Calculated properties

Q: What does DFT (r2SCAN) give for an isolated S solute atom in NaCl-type manganese mononitride?
A: The heat of solution of sulfur on the nitrogen sublattice is 0.84 eV, the heat of solution of sulfur on the nitrogen sublattice at the solubility limit is 2.50 eV and the misfit volume of substitutional sulfur on the nitrogen sublattice is 12.9 Å3.

Q: What does DFT (r2SCAN) give for an isolated S solute atom in cubic ScHf$_3$N$_4$ in Pm$\bar{3}$m?
A: The heat of solution of sulfur on the nitrogen sublattice is -0.65 eV, the heat of solution of sulfur on the nitrogen sublattice at the solubility limit is 2.46 eV and the misfit volume of substitutional sulfur on the nitrogen sublattice is 10.8 Å3.

Task: estimate the DFT (r2SCAN) result for a dilute S solute in δ′-NbN in P63/mmc.
Answer: heat of solution of sulfur on the nitrogen sublattice 1.26 eV, heat of solution of sulfur on the nitrogen sublattice at the solubility limit 3.14 eV and misfit volume of substitutional sulfur on the nitrogen sublattice 10.2 Å3